First-principles data

compound  symmetry  case  method  IP [eV]
(11$\bar{1}$)-oriented Li$_{3}$TaO$_{4}$ surface  P2/c, monoclinic  Li$_{2}$O termination above LiO, 2 O, LiTa, 2 O, Ta and LiO, from the bulk band edges  r2SCAN  6.5